{"compound": "TaI3Br", "space_group": "C2/m", "method": "SevenNet-0+D3(BJ) (machine-learned potential)", "heat of formation [eV atom⁻¹]": -0.91}
{"compound": "monoclinic Sb6S4Se2Te3", "space_group": "Cm", "method": "rev-vdW-DF2", "heat of formation [eV atom⁻¹]": -0.26}
{"compound": "orthorhombic Au2SiSe3", "space_group": "Cmc21", "method": "SCAN", "remark": "doubtful: it includes the strain energy of another functional's geometry", "heat of formation [eV atom⁻¹]": -0.23}
{"compound": "V2CoNiSi2", "space_group": "P-4m2", "method": "MACE-MPA-0 (machine-learned potential)", "heat of formation [eV atom⁻¹]": -0.41}
{"compound": "rhombohedral CrAs2Se6", "space_group": "R3", "method": "TM", "remark": "doubtful: it includes the strain energy of another functional's geometry", "heat of formation [eV atom⁻¹]": -0.10}
{"compound": "monoclinic BaBiTe2F", "space_group": "C2/m", "method": "DFT (LDA)", "remark": "doubtful: it includes the strain energy of another functional's geometry", "heat of formation [eV atom⁻¹]": -1.62}
{"compound": "hexagonal SrAg3Ga2", "space_group": "P6/mmm", "method": "PET-OMat-S (machine-learned potential)", "heat of formation [eV atom⁻¹]": -0.26}
{"compound": "monoclinic Mg2Fe2Ge2N", "space_group": "C2/m", "method": "DFT (PBEsol)", "heat of formation [eV atom⁻¹]": -0.28}
{"compound": "monoclinic Pb3SnTe3S", "space_group": "Cm", "method": "SCAN", "remark": "doubtful: it includes the strain energy of another functional's geometry", "heat of formation [eV atom⁻¹]": -0.39}
{"compound": "rhombohedral Hf3Fe4Al", "space_group": "R-3m", "method": "r2SCAN+rVV10", "heat of formation [eV atom⁻¹]": -0.15}
{"compound": "trigonal GeW4Se10", "space_group": "P-3m1", "method": "rev-vdW-DF2", "heat of formation [eV atom⁻¹]": -0.23}
{"compound": "triclinic In2Ga2B4AsP7", "space_group": "P1", "system": "P1 ordering, 26% unlike pairs", "method": "hybrid DFT (HSE06)", "remark": "doubtful: a label or description may not fit the structure that was computed", "heat of formation [eV atom⁻¹]": -0.17}
{"compound": "TiV2S6", "space_group": "P-31m", "method": "r2SCAN+rVV10", "heat of formation [eV atom⁻¹]": -1.25}
{"compound": "triclinic Rb2PbHfSe4", "space_group": "P1", "method": "AM05", "remark": "doubtful: it includes the strain energy of another functional's geometry", "heat of formation [eV atom⁻¹]": -1.21}
{"compound": "Sr4Cr2C", "space_group": "I41/amd", "method": "DFT (PBEsol)", "remark": "not the ground state", "heat of formation [eV atom⁻¹]": 0.81}
{"compound": "trigonal ScTiPbN", "space_group": "P-3m1", "system": "P-3m1 ordering, 17% unlike pairs", "method": "MACE-MPA-0 (machine-learned potential)", "heat of formation [eV atom⁻¹]": -1.08}
{"compound": "Rb2CaMgBi2", "space_group": "P-4m2", "method": "PET-OMat-S+D3(BJ) (machine-learned potential)", "heat of formation [eV atom⁻¹]": -0.57}
{"compound": "tetragonal HfAgSi2", "space_group": "P4/nmm", "method": "DFT (PBEsol)", "heat of formation [eV atom⁻¹]": -0.38}
{"compound": "trigonal ZrSb2O6F2", "space_group": "P-3m1", "method": "rev-vdW-DF2", "heat of formation [eV atom⁻¹]": -2.02}
{"compound": "tetragonal Li2WS4", "space_group": "I-42m", "method": "optPBE-vdW", "heat of formation [eV atom⁻¹]": -1.02}
{"compound": "cubic Mg4Ta4FeRu3Ni4", "space_group": "P-43m", "method": "PET-OMat-S (machine-learned potential)", "heat of formation [eV atom⁻¹]": -0.18}
{"compound": "cubic Hf4Ta4MnFe7", "space_group": "P-43m", "method": "OFR2", "heat of formation [eV atom⁻¹]": -0.24}
{"compound": "Zn2CrS4", "space_group": "P1", "method": "rev-vdW-DF2", "remark": "not the ground state", "heat of formation [eV atom⁻¹]": -0.54}
{"compound": "rhombohedral SrPb2Sb2", "space_group": "R-3m", "method": "DFT (r2SCAN)", "heat of formation [eV atom⁻¹]": -0.57}